First-principles data

[r2SCAN] TiRu4Sn3 intermetallic (I4/mmm, no. 139): Ru–Sn nearest-neighbor distance = 2.73 Å, Ti–Ru nearest-neighbor distance = 2.73 Å
[r2SCAN] orthorhombic Ca2Si (Pnma): Pugh's ratio B/G = 1.62, v_l = 5.72 km/s, shear-wave speed c_s = 3.33 km/s, average sound velocity = 3.70 km/s, Debye temperature = 364 K, minimal lattice thermal conductivity (k_min) = 0.76 W/(m K)